First-principles data

| compound | case | theory | remark | result |
|---|---|---|---|---|
| SiH2I2 on clean AlN(10-10) | coverage 1.08 per nm², intact | ωB97M-V//r2SCAN+rVV10 | not checked against measurements; at best metastable, as a reacted form is lower in r2SCAN+rVV10 | E_slab+ads − E_slab − E_ads,free -3.33 eV |
| Mg located at the Σ7 (0001) twist grain boundary of hcp Ru | substituting on the most open Ru site, one solute atom per 1.33 nm² | DFT (r2SCAN) | this method missed its lab check | E_seg vs. substitutional solute in bulk Ru (E_seg < 0: segregation favored) -0.71 eV |
| amorphous phase of In-Ga-Zn-O with 1:4:1 cation stoichiometry | Ga atom (bonded to 5 O; to 4 O without the defect; 3.34 Å from the defect) at an O vacancy (charge 0; the missing O was bonded to 1 In and 2 Ga; nearest metals In at 1.2 Å, Ga at 1.6 Å, Ga at 3.2 Å, Ga at 3.3 Å and Ga at 3.4 Å) | DFT (r2SCAN) | such values missed their lab check; a learned potential made the glass; includes a lasting rearrangement of the glass | ⁷¹Ga quadrupole coupling C_Q (eQV_zz/h) 18.6 MHz; asymmetry η_Q of the quadrupole coupling tensor 0.45 |
| atomic I adsorbed on Rh(111) precovered with 7.0 Cl per nm² | 1.01 nm² cell | rev-vdW-DF2 | - | d(I_ads–Rh_surf), shortest 2.64 Å |
| amorphous phase of In-Ga-Zn-O with 3:2:1 cation stoichiometry | O atom (bonded to 2 In and 1 Ga; 2.72 Å from the defect) at an O vacancy (charge +2; the missing O was bonded to 1 In and 2 Ga; nearest metals In at 2.3 Å, Ga at 2.3 Å, Ga at 2.4 Å, In at 2.9 Å and In at 3.4 Å) | LAK on r2SCAN geometries | such values missed their lab check; a learned potential made the glass; includes a lasting rearrangement of the glass | ¹⁷O quadrupolar coupling constant C_Q 5.17 MHz |
| antiparallel heterostructure with MgCl2 as the upper layer and GaS as the lower layer, going from AbbA BaC to AbbA CbA stacking by sliding | sites lettered from the bottom, anions in capitals, strained to a common lattice | DFT-LDA | not checked against measurements; the LDA lacks long-range dispersion | interlayer binding energy (in AbbA BaC stacking) 7.23 meV/Å² |
| a-GaZnO (Ga:Zn = 1:1) | Ga atom (bonded to 4 O; 3.09 Å from the defect) at an O vacancy (charge +2; the missing O was bonded to 2 Ga and 1 Zn; nearest metals Zn at 2.1 Å, Ga at 2.1 Å, Ga at 2.5 Å, Ga at 3.1 Å and Ga at 3.7 Å) | DFT (r2SCAN) | not checked against measurements; a learned potential made the glass; includes a lasting rearrangement of the glass; without the cell's charged background, about 0.2 eV higher per unit of positive charge; with the core hole its sign may differ | initial-state ΔBE(Ga 1s) vs. the Ga mean in the defect-free film 0.24 eV; initial-state Ga 1s core-level binding energy shift relative to the same atom in the defect-free structure -0.18 eV |
| interstitial H in the Si3N4/Si(001) interface region | 0.4 Å into the amorphous Si3N4 from interface 1, bonded to 1 N at charge +1, bonded to 1 Si at charge -1 | TASK | one site in one model; a metastable level in HSE06; its rebonding leaves an atom further out short of a bond; the same calculation in HSE06 missed its lab check | 0/-1 CTL with respect to the VBM of Si 0.15 eV |
| hydroxylated α-Al2O3(0001), with 15.3 bridging OH per nm² | ordered monolayer of the silanetriol C11H27NO3Si (O-H* + R-Si(OH)3 → O-Si(OH)2R* + H2O, R = 11-aminoundecyl), 3.41 molecules per nm², 2 per cell | r2SCAN+rVV10 on rev-vdW-DF2 geometries | this kind of calculation missed its lab check; such changes were mostly too negative; the silanes aren't cross-linked | vacuum level shift ΔE_vac on coating, excluding band bending 1.05 eV |
| β-ZrF4(100) slab | ligand transfer F* + In(CH3)3 → CH3* + InF(CH3)2, which hands CH3 to a top Zr atom (originally bonded to 6 F), 1.54 nm² cell | RPBE//r2SCAN+rVV10 | r2SCAN+rVV10 missed its lab check on barriers; a lower path may exist | energy barrier from the adsorbed state 0.61 eV; E_TS relative to the separated reactants 0.74 eV; reverse activation energy from the adsorbed products 0.10 eV |
| a-InZnO (In:Zn = 1:3) | In atom (bonded to 5 O; 2.60 Å from the defect) at interstitial H (charge +1; as a hydroxyl; nearest metals Zn at 2.3 Å, Zn at 2.4 Å, In at 2.6 Å, In at 2.8 Å and In at 2.9 Å) | DFT (r2SCAN) | not checked against measurements; a learned potential made the glass; without the cell's charged background, about 0.2 eV higher per unit of positive charge; with the core hole its sign may differ | initial-state ΔBE(In 1s) vs. the In mean in the defect-free film 0.32 eV; initial-state In 1s core-level binding energy shift relative to the same atom in the defect-free structure 0.26 eV |
| Ca,W-codoped polar orthorhombic Hf0.5Zr0.5O2 (Pca2₁) with 3.12% Ca and 3.12% W on the cation sites | stress-free, one quasi-random Hf15Zr15CaWO64 cell, uniform polarization reversal with the polar and spacer layers swapping roles | r2SCAN+rVV10 | - | mean anion displacement between the two polarization states, relative to the cations 0.567 Å; Z* of an anion averaged over its travel -1.96 e |